DFT results

CaMg6ZnO8 (P4/mmm); r2SCAN; mean Bader charge (Ca) 1.49 e; mean Bader charge (Mg) 1.75 e; mean Bader charge (Zn) 1.28 e; mean Bader charge (O) -1.65 e
HfOsGe (P-62m); r2SCAN; interband ε2 (3 eV) 20; interband ε2 (5 eV) 11
HfZrAu6 (C2/m); r2SCAN; energy of formation -0.5 eV per atom
silver gallium selenide (P-4m2); r2SCAN+rVV10; distance to the next valence band 0.00 eV
Ca3Mg2Pd3 (P63/mcm); r2SCAN; mean Bader basin volume (Ca) 15.6 Å³; mean Bader basin volume (Mg) 7.7 Å³; mean Bader basin volume (Pd) 38.9 Å³
Sc4Ir2ZnGa (R-3m); r2SCAN; mean interband ε2 from 800 to 2500 nm 31
LaIrZnGe2 (I-4m2); r2SCAN; mean Bader charge (La) 1.52 e; mean Bader charge (Ir) -1.10 e; mean Bader charge (Zn) 0.33 e; mean Bader charge (Ge) -0.37 e
Na4MgGe2Se6 (C2); r2SCAN; shear modulus 19.9 GPa; Young's modulus 48.8 GPa; Poisson ratio 0.23; density 3.87 g/cm³; hydrostatic bulk modulus 29.9 GPa; universal anisotropy index 0.14
La2Ir2Sn (C2/c); r2SCAN; states at the Fermi level per eV per atom of its element (La 5d) 0.57; states at the Fermi level per eV per atom of its element (La 4f) 0.068; states at the Fermi level per eV per atom of its element (Ir 5d) 0.43; states at the Fermi level per eV per atom of its element (Sn 5s) 0.029; states at the Fermi level per eV per atom of its element (Sn 5p) 0.33
cesium vanadium trichloride (P63/mmc); r2SCAN+U+rVV10; bulk modulus 22 GPa
NbS2Cl2 (C2/m); r2SCAN+rVV10; mean Bader basin volume (Nb) 11.8 Å³; mean Bader basin volume (S) 22.8 Å³; mean Bader basin volume (Cl) 25.4 Å³
La2Fe2Ni15 (R-3m); r2SCAN; nearest neighbours (Fe–Fe) 2.28 Å; nearest neighbours (Ni–Ni) 2.38 Å; nearest neighbours (La–Ni) 2.99 Å
K2NaAlSb2 (Ibam); r2SCAN+rVV10; nearest neighbours (Al–Sb) 2.75 Å; nearest neighbours (Na–Sb) 3.11 Å; nearest neighbours (K–Sb) 3.51 Å
TiIr5Ga4 (P4/mmm); r2SCAN; states at the Fermi level 0.44 per eV per atom
BaTiOF4 (Pbcm); GW (G0W0 from r2SCAN); calculated least direct gap 6.22 eV; quasiparticle weight at valence top 0.75; quasiparticle weight at conduction bottom 0.75; calculated band gap with spin-orbit coupling 6.22 eV; calculated least direct gap with spin-orbit coupling 6.22 eV
Hf6Co2Pt (Immm); r2SCAN; nearest neighbours (Hf–Co) 2.49 Å; nearest neighbours (Hf–Pt) 2.76 Å
Cs2TlWF6 (Fm-3m); HSE06; sizes of the largest moments within atomic spheres (W) 1.49 μB
Gd2HfO5 (Cmcm); r2SCAN; mean spins with what they induce (Gd) 7 μB
elpasolite Cs2NaLaF6 (Fm-3m); r2SCAN shifted to the HSE06 gap; onset of direct absorption at 10 per μm 9.39 eV; direct absorption at 589 nm 0.00 per μm; efficiency of an ideal solar cell 0.5 μm thick by direct absorption 0.0 %
BaCu4O4 (P4/nbm); r2SCAN; site moments (O) 0.14 μB
RbNaV2O6 (C2/c); r2SCAN; electrons per atom (filled shells, Rb 4p) 6.0; band centre from the valence band top (filled shells, Rb 4p) -7.91 eV; electrons per atom (filled shells, V 3d) 3.0; band centre from the valence band top (filled shells, V 3d) -2.70 eV; electrons per atom (filled shells, O 2p) 4.8; band centre from the valence band top (filled shells, O 2p) -1.70 eV
Cu2O2F (I4/mmm); r2SCAN; resistivity times mean free path along worst axis 38.4 ×10⁻¹⁶ Ω m²
Rb2Ag2PuS4 (C2/m); r2SCAN+rVV10; largest spin moment within a sphere 4.15 μB
Na2PbOsO6 (C2/m); r2SCAN shifted to the HSE06 gap; refractive index at 589 nm (at 54° from c) 1.82; refractive index at 589 nm (along b) 2.21; refractive index at 589 nm (at 21° from a) 2.33